Simulation summary

In5Ga3P8 [C2, monoclinic]
functional: AM05
enthalpy of formation: -0.06 eV per atom

KLaZr2O6 [Fm-3m]
functional: PBE
enthalpy of formation: -3.11 eV per atom

GeSi2N4 [Pm]
functional: r2SCAN
remark: doubtful: it includes the strain energy of another functional's geometry
enthalpy of formation: -0.89 eV per atom

rock-salt LaTe [Fm-3m]
functional: LDA
enthalpy of formation: -1.62 eV per atom
experiment: formation enthalpy -279.2 kJ/mol (298 K, Knudsen effusion mass spectrometry)

TiMoSe2Te2 [Pm, monoclinic]
functional: LDA
enthalpy of formation: -0.61 eV per atom

InGa3As4 [Cc, monoclinic]
functional: PBE
remark: doubtful: it includes the strain energy of another functional's geometry
enthalpy of formation: -0.29 eV per atom

SnGe7Si4 [Cm, monoclinic]
functional: PET-MAD-S 1.6 (machine-learned potential)
enthalpy of formation: 0.05 eV per atom

CsNaCd8As6 [Pmmm, orthorhombic]
functional: MACE-MPA-0 (machine-learned potential)
enthalpy of formation: -0.20 eV per atom

In3As2Sb [I-4m2]
functional: MACE-MPA-0 (machine-learned potential)
enthalpy of formation: -0.19 eV per atom

Zn4SSe3 [Pmm2]
functional: LDA
remark: doubtful: it includes the strain energy of another functional's geometry
enthalpy of formation: -0.35 eV per atom

SnPbS2 [Fd-3m, cubic]
functional: PBE
enthalpy of formation: -0.55 eV per atom

Pb2SiC [Cm, monoclinic]
functional: PBEsol
enthalpy of formation: 0.64 eV per atom